First-principles data

Crystal	Space group	Case	Functional	Remark	Result
gas-phase dissociative electron attachment e⁻ + InMe2(SH) → InMe(SH)⁻ + CH3	-	-	PBE0-D3(BJ)//ωB97X-D3(BJ)	not checked against measurements	thermodynamic threshold energy at 0 K 0.76 eV
the gas-phase dissociative electron attachment e⁻ + MeCHO → CH2CHO⁻ + H	-	parent molecule: acetaldehyde	B2GP-PLYP-D3(BJ)//ωB97X-D3(BJ)	not checked against measurements	thermodynamic threshold energy at 0 K 2.20 eV
reaction BBr₂I⁺(g) → BBrI(g) + Br⁺(g)	-	-	ωB97M-V//ωB97X-D3(BJ)	not checked against measurements	energy of dissociation at 0 K 6.27 eV
OH-covered 4H-SiC (0001) face (one OH per topmost silicon atom)	-	F atom (bonded to Hf; accepting an H bond from O; one of 3 alike) of intact adsorbed HfF4, θ = 1.02 nm⁻²	HSE06 ΔSCF on r2SCAN+rVV10 geometries	not checked against measurements; an idealized termination	chemical shift ΔEb of the fluorine 1s binding energy relative to fluorine bonded to hafnium in HfF₄ vapour -3.47 eV
the reaction Al(CH3)3Br* → Al(CH3)3* + Br* on Al-terminated Al3Ti(110)	-	-	harmonic transition-state theory on r2SCAN+rVV10//rev-vdW-DF2	the same calculation in rev-vdW-DF2 missed its lab check on barriers; only an estimate, as no saddle converged	200 °C forward rate constant, log10(k/s⁻¹) 11.0; 300 °C forward rate constant, log10(k/s⁻¹) 11.5; 400 °C forward rate constant, log10(k/s⁻¹) 11.8; 300 °C reverse rate constant per site at unit coverages, log10(k/s⁻¹) 8.3
amorphous Si₃N₄ with surface densities of 4.3 NH₂ and 4.3 NH per nm²	-	Co(CO)3(NO) adsorbed, in-plane cell area 1.16 nm², pressure of the gas 10 Pa	transition-state theory on r2SCAN+rVV10	not checked against measurements; one patch of a glass that a learned potential made; the reference surface relaxed to a lower form; the slab has a lower form	log10 of the fractional coverage of physisorbed or chemisorbed intact molecules in equilibrium with the gas at 250 °C, not counting reactions -8.4
conversion of adsorbed MoF₅ and adsorbed aluminum into adsorbed MoF₄ and adsorbed AlF on Mo(110)	-	-	harmonic transition-state theory on optB88-vdW//rev-vdW-DF2	the same calculation in rev-vdW-DF2 missed its lab check on barriers; only an estimate, as no saddle converged	log10 of the site-normalized forward rate constant in s⁻¹ at unit coverages, 200 °C 9.1; log10 of the site-normalized forward rate constant in s⁻¹ at unit coverages, 300 °C 9.7; log10 of the site-normalized forward rate constant in s⁻¹ at unit coverages, 400 °C 10.2; 300 °C reverse rate constant per site at unit coverages, log10(k/s⁻¹) -2.4
gas-phase reaction TeH(OSiMe3) → Te + SiMe3(OH)	-	-	ωB97M(2)//PBE0-D3(BJ)	not checked against measurements; spin-orbit coupling is treated only roughly	ΔH_298K for the reaction 48.3 kJ mol⁻¹
initially bare amorphous InGaZnO4, after replacing 1.7 O per nm² by 2 F each	-	reaction O(surface) + 2 HF(g) → 2 F(surface) + H2O(g), 1.16 nm² cell	rev-vdW-DF2//r2SCAN+rVV10	not checked against measurements; one patch of a glass that a learned potential made	avg. reaction energy, zero to current coverage -1.76 eV; average reaction energy from 0.9 per nm² to this coverage -1.77 eV
single-atom W adsorbate on the S face of unsupported Janus 2H WSSe monolayer	-	-	r2SCAN+rVV10	the same atoms are lower as another defect; such values missed their lab check	trap level Et − Ev (−1/−2) 2.35 eV; trap depth Ec − Et (−1/−2) -0.50 eV; Fermi-level position of the -1/-2 charge-state transition, with the vacuum level as zero -3.31 eV
interstitial H atom in the vicinity of the a-HfO₂/a-InGa₃Zn₂O₈ interface	-	site in a-InGa₃Zn₂O₈ at 0.9 Å from interface no. 2, bound to 1 O in the +1 state and to 1 Hf plus 2 Zn in the -1 state	DFT-HSE06	one site in one model; shallow levels aren't counted	Fermi-level-independent charge state in the band gap of amorphous InGa₃Zn₂O₈ 1 e
clean (110) facet of W	-	tetrakis(dimethylamido)hafnium adsorbed on a full inhibitor layer of acetylacetone (enol) (bound by Hacac → C5H7O2* + ½ H2; 2.7 per nm²), cell footprint 1.48 nm²	transition-state theory on r2SCAN+rVV10	not checked against measurements; with estimated vibrations	kB T² d ln k_des/dT for molecular desorption at 250 °C 0.67 eV; log10 of the pre-exponential for desorption of the adsorbed molecule without reaction, in s⁻¹, at 250 °C 19.1; log10 of the molecular desorption rate constant in s⁻¹ at 150 °C 11.1; log10 of the molecular desorption rate constant in s⁻¹ at 250 °C 12.6
gas-phase reaction AlMe2(NHEt) → AlHMe2 + HN=CHMe	-	-	ωB97M(2)//PBE0-D3(BJ)	not checked against measurements; the saddle lies below the separated products	one-step enthalpic barrier at 298 K 149.7 kJ mol⁻¹
encounter complex in the gas-phase protolytic reaction of SiH₃N(CH₃)₂ with HCl yielding SiH₂ClN(CH₃)₂ and H₂	-	singlet state	ωB97M-V//ωB97X-D3(BJ)	not checked against measurements	enthalpy relative to the separated reactants at 298 K -30.0 kJ mol⁻¹
gaseous ZnCl(StBu)	-	name: (tert-butanethiolato)chlorozinc	ωB97M-V//ωB97X-D3(BJ)	-	Zn(4s) character of the attached electron's orbital at the anion's equilibrium geometry 50 %; S(3p) character of the attached electron's orbital at the anion's equilibrium geometry 14 %; Cl(3p) character of the attached electron's orbital at the anion's equilibrium geometry 8 %; fraction of the relaxed anion's excess-electron orbital outside the occupied free-atom shells 21 %; RMS radius of the excess-electron orbital in the relaxed anion 2.2 angstrom
P42/nmc tetragonal HfO₂ containing 6.25% titanium on the metal sites	-	in-plane lattice fixed to the polar phase's (111) plane at -1% biaxial strain, most stable orientation of this phase, one Hf₃₀Ti₂O₆₄ special quasirandom structure	r2SCAN+rVV10	not checked against measurements; the tetragonal cell is distorted, and is tetragonal only on average	average high-frequency dielectric constant ε∞ 4.80
free pair of neutral zinc and bismuth atoms	-	lowest-energy state found, μ > 0 for Bi(δ+) polarity	scalar-relativistic r2SCAN	-	dipole moment with the atoms 0.35 Å apart -0.86 D; dipole moment with the atoms 0.4 Å apart -3.41 D; dipole moment with the atoms 0.45 Å apart -4.55 D; dipole moment with the atoms 0.5 Å apart -3.03 D; dipole moment with the atoms 0.6 Å apart 1.25 D; dipole moment with the atoms 0.7 Å apart -0.77 D
SiH3Cl adsorbed on Si-terminated NiSi2(111) precovered with 3.3 (EtCp) per nm²	-	1.54 nm² cell	rev-vdW-DF2	the layer has a lower arrangement that the search missed; the search may have missed a lower arrangement of the layer	net adsorbate charge (Bader partitioning of the electron density) -0.03 e; ΔWF on adsorption 0.37 eV; highest-frequency harmonic mode of the adsorbate 2209 cm⁻¹
gas-phase reaction Ga(OtBu)3 + NH3 → Ga(NH2)(OtBu)2 + tBuOH	-	-	transition-state theory on PBE0-D3(BJ)	not checked against measurements; the saddle lies below the separated products; the reactants first form a complex; the barrier from the reactants' complex may be much higher	log10(k′/s⁻¹), with k′ the pseudo-first-order rate constant at 100 Pa co-reactant and 200 °C 5.4; log10(k′/s⁻¹), with k′ the pseudo-first-order rate constant at 100 Pa co-reactant and 300 °C 4.9; log10(k′/s⁻¹), with k′ the pseudo-first-order rate constant at 100 Pa co-reactant and 400 °C 4.6
amorphous Al₂O₃ bearing 7.2 OH groups per square nanometer	-	In atom (in C2H6In; bonded to 2 C, and to 2 O of the surface) of reacted InMe3 (split into C2H6In (on O) and CH3 (on Al)), θ = 0.90 nm⁻²	PBEsol ΔSCF on r2SCAN+rVV10 geometries	not checked against measurements; one small patch, and a learned potential made the glass; the surface is metastable, as it has a lower form; other products may be lower	In 3d5/2 CLS w.r.t. In bound to 3 C in gaseous Me3In -0.87 eV
SiH3(NiPr2) adsorbed on bare NiAl(110)	-	coverage 1.08 per nm², intact	vdW-DF2	partly dissociated, with a bond stretched by over 18%	closest bonding distance of adsorbate H to surface Ni 1.60 angstrom
monoclinic HfO₂, space group P21/c, doped with erbium (6.25% of cation sites) and containing 1.56% compensating oxygen vacancies	-	in-plane lattice fixed to the polar phase's (001) plane at 0% biaxial strain, most stable orientation of this phase, one Hf₃₀Er₂O₆₃ special quasirandom structure	r2SCAN+rVV10	not checked against measurements	short lattice constant of the pseudocubic cell 5.032 angstrom; intermediate pseudocubic lattice constant 5.244 angstrom; longest pseudocubic lattice constant 5.275 angstrom
substitutional In on the S site in freestanding 2H-MoS₂ monolayer	-	-	DFT-HSE06	such sites, shapes and spins missed their lab check	total magnetic moment (spin only) in charge state -1 2 μ_B; nearest-neighbor In–Mo distance in charge state -1 3.32 angstrom; q_Bader(In), charge state -1 0.50 e
reaction IrCl(CO)₃(g) → IrCl(CO)₂(g) + CO(g)	-	-	r2SCAN-D4//ωB97X-D3(BJ)	not checked against measurements	bond dissociation energy (BDE) at 0 K 1.55 eV
H₂(a) → 2 H(a) over Ir(111) predosed with F to 7.8 atoms/nm²	-	1.03 nm² of surface per periodic cell	optB88-vdW//rev-vdW-DF2	the same calculation in rev-vdW-DF2 missed its lab check on clean surfaces' barriers; it binds differently on the clean surface; the clean surface's value is doubtful	ΔETS relative to the clean surface (gas-phase reference for both) -0.58 eV
the reaction SiHCl2* → SiCl2* + H* on Co/Si-terminated CoSi2(110)	-	-	optB88-vdW//rev-vdW-DF2	not checked against measurements	reaction energy at infinite separation of the adsorbed species 0.02 eV
HCHO on the mixed aluminum/cobalt-terminated CoAl (110) surface	-	-	r2SCAN+rVV10//rev-vdW-DF2	the same calculation in rev-vdW-DF2 missed its lab check; the slab's lower magnetic state isn't used	adsorption energy ΔE_ads (exothermic negative) -2.10 eV; ΔE_form with CH₄, H₂O and H₂ gases as the energy reference 0.51 eV
aqueous SiH₂(SiH₃)-H + OH⁻ reaction (Si-H cleavage, Si cluster model)	-	3 added explicit waters, c(etchant) = 1 mol/L, along the associative path	ωB97M-V/SMD//B3LYP-D4	this method missed its lab check	ΔG of the reactant complex vs. separated reactants (25 °C) 28.8 kJ mol⁻¹; relative Gibbs energy of TS1 (Si-O formation, 25 °C, separated reactants taken as zero) 49.5 kJ mol⁻¹; ΔG of the first intermediate (adduct) vs. separated reactants at 25 °C 37.5 kJ mol⁻¹; free energy of the second transition state (Si–H bond breaking) relative to the isolated reactants at 25 °C 64.9 kJ mol⁻¹; ΔG(IM2) relative to isolated reactants (bond cleaved, new group on central atom, T = 25 °C) 52.3 kJ mol⁻¹; Gibbs free energy of the product complex relative to the separated reactants at 25 °C -59.8 kJ mol⁻¹
monoclinic In₉Ni₁₃	C2/m, monoclinic	r2SCAN-relaxed structure, b < c < a	DFT-r2SCAN	-	average Fermi velocity 3.40 ×10⁵ m/s
Ru(CO)₅* dissociation into Ru(CO)₄* and CO* on Ru(0001)	-	-	rev-vdW-DF2	this method missed its lab check; it probably has a faster way to split; a reactant or product has no intact minimum	ETS relative to the gas-phase reactant -4.51 eV
aluminum nitride (AlN)	-	Si_Al, BTE-RTA, T = 300 K, q = +1, n_def = 1e20 cm⁻³, carrier-phonon scattering not included	HSE06 (partly with r2SCAN force constants) + T-matrix and Boltzmann transport	the same calculation in r2SCAN missed its lab check on dopants that give free carriers; the defect's scattering is probably a little low	cut-off frequency below which phonon modes account for 50% of the lattice heat conduction 4.8 THz; phonon MFP Λ at κ_cum/κL = 50% 330 nm
free-standing (100) slab of polar orthorhombic (Pca21) ZrO₂ with 6 cation layers	-	polar direction c, surface excess of 2 O per 26 Å² on each side, as peroxo species	r2SCAN on r2SCAN+rVV10 geometries	not checked against measurements	surface energy γ (mean of both faces, relative to the crystal and free O2 at 0 K) 2.01 J/m^2; E − E_ref (ref.: bulk monoclinic P21/c with isolated O₂ at 0 K) 588.7 meV per cation; energy of the parent bulk crystal relative to the bulk monoclinic (P21/c) phase 50.0 meV per cation; ΔE per O added as peroxide (from bare film + O₂, ΔE < 0 favourable) 0.407 eV; absolute vacuum-level difference between the two surfaces 0.00 eV